## Ta2NbPS10 [Pmm2, No. 25], at p = 1 GPa
DFT (PBEsol) results
remark: doubtful: the cell's symmetry or starting geometry may have kept it from a lower structure
density of states within about 0.4 eV of the Fermi level: 0.419 states/eV per atom

## Pd4VSi [Pmmn, No. 59]
WC results
remark: not the ground state
density of states within about 0.4 eV of the Fermi level: 0.874 states/eV per atom
spin polarisation near the Fermi level: 47.97 %
largest spin moment on one atom: 1.510 μB

## W2Mo2GeSi7 [P4mm, No. 99], biaxially strained by +2.4% in the (001) plane
revTPSS results
density of states within about 0.4 eV of the Fermi level: 0.117 states/eV per atom

## NbW2MoS8 [P3m1]
DFT (PBE) results
density of states within about 0.4 eV of the Fermi level: 0.188 states/eV per atom